Computed values

| Formula | System | Functional | Remark | Result |
|---|---|---|---|---|
| orthorhombic germanium selenide | tantalum substituting for germanium, with the pure elements as reservoirs | HSE06 hybrid DFT | a hybrid suits this metal reservoir poorly; not checked against measurements | formation energy with Fermi level at valence band top (charge -1) 1.97 eV; formation energy with Fermi level at valence band top (charge -2) 3.31 eV |
| H–Si(100)(2×1) with one Si–H bond per dimer atom | adsorbed product of the step Si-H* + SiPh(OMe)3 → Si-SiPh(OMe)2* + MeOH, coverage 0.85 per nm² | r2SCAN on r2SCAN+rVV10 geometries | the product may have lower forms | shift of the vacuum level by the adsorbate (relative to the adsorbate-free surface) -0.35 eV |